Simulation summary

Q: What does DFT (LDA) give for Ti3RhMnCo (I4/mmm) (remark: doubtful: it includes the strain energy of another functional's geometry)?
A: The mixing energy relative to Ti3RhCo2 and Ti3RhMn2 in the P4/mmm structure is -16.73 meV per atom.